| Formula | Symmetry | Case | Functional | Remark | Result |
|---|---|---|---|---|---|
| trigonal Ag5Pb2O6 | P-31m | substitutional As on the Pb site (As_{Pb}), x_As = 25% | r2SCAN+D3(BJ) | - | density of states within about 0.4 eV of the Fermi level 0.060 states/eV per atom |
| In2Al3P4As | Imm2 | - | GGA-PBEsol | - | lattice constant a 4.011 Å; lattice constant b 20.02 Å; lattice constant c 5.661 Å |
| monoclinic HfZrCl8 | P2 | - | PET-MAD-S 1.6+D3(BJ) (machine-learned potential) | - | shear modulus (Hill average) 7.92 GPa; Young's modulus (Hill average) 19.58 GPa; highest zone-centre vibration of the computed cell 395.6 cm⁻¹; energy of mixing from HfCl4 and ZrCl4 in the P2/c structure -0.407 meV/atom |
| monoclinic Ni8Ge5Si3 | Pm | - | PW91 | doubtful: it includes the strain energy of another functional's geometry | formation energy -0.4 eV per atom |